Calculations on a sheet of WMoTe2Se2 with PW91 (remark: doubtful: it includes the strain energy of another functional's geometry) yield a mixing enthalpy ΔH_mix with respect to WMoSe4 and WMoTe4 in the same 2D structure of 9.559 meV atom⁻¹.